Computed values

| Crystal | Symmetry | Case | Functional | Remark | Result |
|---|---|---|---|---|---|
| rutile F2Mg | #136 | Pb incorporated on the Mg sublattice | DFT-HSE06 | spin-orbit coupling matters here, and is left out; a charge may not be stable; the host's gap may be too narrow | (−/2−) defect level above the top of the valence band 9.46 eV; (−/2−) defect level below the bottom of the conduction band 0.00 eV |
| GaN | - | S incorporated on the N sublattice complexed with a Ga vacancy, total magnetic moment 3 μB for q = +1 and 2 μB for q = 0, metastable configuration at q = 0 | HISS | the spin is unsure; this method missed its lab check | (+/0) defect level above the top of the valence band 1.61 eV; (+/0) defect level below the bottom of the conduction band 2.45 eV |
| tetragonal ordered AlSb0.5As0.5 | #115 | Sr incorporated on the Al sublattice, atomically ordered alloy | r2SCAN+rVV10 with HSE06 band edges | spin-orbit coupling matters here, and is left out; this method missed its lab check | (+/0) defect level above the top of the valence band 0.16 eV; (+/0) defect level below the bottom of the conduction band 1.17 eV; (0/−) defect level above the top of the valence band 0.52 eV; (0/−) defect level below the bottom of the conduction band 0.82 eV |
| monoclinic HfO2 | P21/c | Lu on Hf's site next to Lu on Hf's site, net spin 1 μB at charge -1 and 0 μB at charge -2, in a metastable form at charge -1 | DFT-r2SCAN | one charge is never the lowest (negative U); the pair isn't bound at some charges; this method missed its lab check | (−/2−) defect level above the top of the valence band 0.26 eV; (−/2−) defect level below the bottom of the conduction band 4.32 eV |